DFT results

Crystal & Symmetry & Functional & Result \\
\hline
Zr$_8$Co$_3$Zn & C222, No. 21 & DFT-r2SCAN & magnetization M 0.05 Bohr magnetons per atom \\
Tb$_{12}$Re$_5$C$_{15}$ & P-62m, No. 189 & DFT-r2SCAN & NN C–C separation 1.35 Å; d$_{NN}$(Re–C) 1.89 Å; d$_{NN}$(Tb–C) 2.36 Å \\
Y2TiNi3Ge4 & P-4m2 & DFT-r2SCAN & unscreened Drude plasma frequency ħω_p 3.17 eV; minimum principal-axis bare plasma energy ħω_p,min 1.08 eV; lowest plasmon excitation energy 16.47 eV; −Re(ε)/Im(ε) at a wavelength of 633 nm 0.04; opaque-surface solar absorptance α$_{sol}$ 47 %; light transmittance τ$_v$ of a 10 nm layer 31 % \\
PbAcO$_2$Cl & I4mm, No. 107 & r2SCAN + SOC & valence-band spin splitting 63 meV; CB spin splitting 55 meV; conduction-band spin-splitting coefficient α 0.80 eV Å \\
La$_4$SnAsTe$_2$ & P2/m, No. 10 & r2SCAN+rVV10 & density of states at the Fermi energy including spin-orbit interaction 0.31 per eV per atom \\
C$_{10}$H$_8$CoN$_2$O$_6$V$_2$ & P-1, No. 2 & r2SCAN+rVV10 & single-crystal elastic constant C24 5.2 GPa; single-crystal elastic constant C25 2.7 GPa; single-crystal elastic constant C26 -6.1 GPa; single-crystal elastic constant C34 4.7 GPa; single-crystal elastic constant C35 -40.8 GPa; single-crystal elastic constant C36 -0.9 GPa \\
Ca$_2$Au$_3$In$_5$ & Cmc2$_1$, No. 36 & DFT-r2SCAN & worst-axis resistivity scaling figure of merit ρ$_0$ × λ 43.7 ×10⁻¹⁶ Ω m² \\
CaFe$_2$(P$_2$O$_7$)$_2$ & P-1, No. 2 & r2SCAN+U & fractional change in magnetic moment per fractional change in volume 0.00; K 70.7 GPa \\
NbNi$_4$Ga & C2/m, No. 12 & DFT-r2SCAN & average interband ε₂ between 800 and 2500 nm 38 \\
monoclinic Ca₂CrRuO₆ & P2₁/c, No. 14 & r2SCAN+U & shear modulus 97.7 GPa; Young's modulus E 249 GPa; transverse contraction ratio 0.27; density ρ 4.95 g/cm3; K 185 GPa; universal anisotropic index 0.15 \\
KSn & I41/acd & r2SCAN shifted to the HSE06 gap & calculated E$_{onset}$ − E$_g$ 0.28 eV; direct absorption edge (α = 10 μm⁻¹) 1.74 eV; optical absorption coefficient for vertical transitions at a wavelength of 589 nm 52 per μm; maximum theoretical PV efficiency for a 0.5-micrometer-thick absorber (direct absorption only) 25.7 % \\
Ba$_3$GaSb$_2$O$_9$ & P-3m1, No. 164 & DFT-r2SCAN & atomic volume 13.8 Å3/atom \\